Simulation summary

MgZrSc5Sn (Amm2) by HISS => electronic density of states near the Fermi level (within about 0.4 eV) 0.921 states/eV per atom, ΔE_mix vs. P-6m2 MgZr6Sn and P-6m2 MgSc6Sn 14.62 meV atom⁻¹
SrAg2GaSn (I4mm), Zn-for-Ag substitution (ZnAg), site fraction 1/10 by hybrid DFT (HSE06) => electronic density of states near the Fermi level (within about 0.4 eV) 0.349 states/eV per atom
PdPtNi2Ge2 (P4mm), Si-for-Ge substitution (SiGe) (next to 4 Ni, 1 Pd and 4 Pt), site fraction 1/8 by TM => electronic density of states near the Fermi level (within about 0.4 eV) 0.239 states/eV per atom
WAl4 (Cm), Ta substituting for W (10-fold site), 1 in 6 by GAM => electronic density of states near the Fermi level (within about 0.4 eV) 0.334 states/eV per atom
Ca4YSe5 (I4/mmm) by DFT (LDA) => electronic density of states near the Fermi level (within about 0.4 eV) 0.177 states/eV per atom
AuAgSb (F-43m), neutral Sb-on-Au antisite defect (SbAu), supercell of 24 atoms by DFT (r2SCAN) => electronic density of states near the Fermi level (within about 0.4 eV) 0.337 states/eV per atom
A15 Ta3Au, Pb-for-Ta substitution (PbTa), site fraction 1/24 by DFT (PBEsol) (remark: doubtful: the average over energy may be far from the value at the Fermi level itself, and can even change the other way) => electronic density of states near the Fermi level (within about 0.4 eV) 0.974 states/eV per atom
PdGaF6 (P-1), neutral vacant F site (VF) (site 3 of 3), supercell of 32 atoms by DFT (PBEsol) => electronic density of states near the Fermi level (within about 0.4 eV) 0.369 states/eV per atom
Zr2O (P-3m1), C substituting for O, 1 in 9 by DFT (PBEsol) => electronic density of states near the Fermi level (within about 0.4 eV) 0.534 states/eV per atom
HfTa3C2 (P-3m1), Nb-for-Hf substitution (NbHf), site fraction 1/6 by DFT (PBEsol) => electronic density of states near the Fermi level (within about 0.4 eV) 0.502 states/eV per atom
Ca5Ga2Al (Fmmm), In-for-Ga substitution (InGa), site fraction 1/8 by DFT (LDA) => electronic density of states near the Fermi level (within about 0.4 eV) 0.874 states/eV per atom
YLuHf4C3N3 (P2/m) by rMS-RPBEl => electronic density of states near the Fermi level (within about 0.4 eV) 0.155 states/eV per atom
Mo3VS4Te4 (Imm2) by DFT (LDA) => electronic density of states near the Fermi level (within about 0.4 eV) 0.436 states/eV per atom
MoTaAs3 (C2/m) by DFT (PBEsol) => electronic density of states near the Fermi level (within about 0.4 eV) 0.447 states/eV per atom
Zr3Fe4In (C2/m) by r2SCAN+rVV10 => electronic density of states near the Fermi level (within about 0.4 eV) 0.807 states/eV per atom
La4Ag3Zn (P4/mmm) by optB88-vdW => electronic density of states near the Fermi level (within about 0.4 eV) 1.089 states/eV per atom
CaIr2Sn2 (Cmme), Sr-for-Ca substitution (SrCa), site fraction 1/6 by HSE03 => electronic density of states near the Fermi level (within about 0.4 eV) 0.404 states/eV per atom
W3Ru3Pt2 (Pmmm), neutral Pt-on-W antisite defect (PtW) (next to 4 Pt, 4 Ru and 4 W), supercell of 32 atoms by HSE12 => electronic density of states near the Fermi level (within about 0.4 eV) 0.364 states/eV per atom
IrRhNi2 (I-4m2) by r2SCAN+rVV10 => electronic density of states near the Fermi level (within about 0.4 eV) 1.253 states/eV per atom
Ba3SbO6 (R-3), neutral O interstitial, 30-atom cell by v2-sregTM => electronic density of states near the Fermi level (within about 0.4 eV) 0.529 states/eV per atom
LaVNiP2 (I-4m2) by DFT (r2SCAN) => electronic density of states near the Fermi level (within about 0.4 eV) 0.427 states/eV per atom, spin polarization near EF 36.54 %, highest spin magnetic moment among all atomic sites 1.518 Bohr magnetons
ScZrRh6 (P4/mmm) by DFT (PBEsol) => electronic density of states near the Fermi level (within about 0.4 eV) 0.954 states/eV per atom
Hf3Ta2NbC6 (P3m1) by DFT (LDA) => electronic density of states near the Fermi level (within about 0.4 eV) 0.260 states/eV per atom
Ti4O5 (I4/m), C substituting for O (5-fold site), 5% C by DFT (PBEsol) => electronic density of states near the Fermi level (within about 0.4 eV) 0.400 states/eV per atom